{"formula": "bare W(110)", "case": "surface W atom (bonded to 10 W, and to F of the adsorbate; 0.1 Å above the adsorbate-free surface's top heavy atom; one of 5 alike) beside reacted ClF3 (split into Cl (on W) and 3 × F (on W)), coverage 0.88 per nm²", "xc": "r²SCAN on r²SCAN+rVV10 geometries", "remark": "other products may be lower", "Bader charge on W in the ground state [e]": 0.26, "Bader charge of W with the core hole (hole charge included) [e]": -0.29, "initial-state W 4f7/2 CLS range over like atoms (max − min) [eV]": 0.23}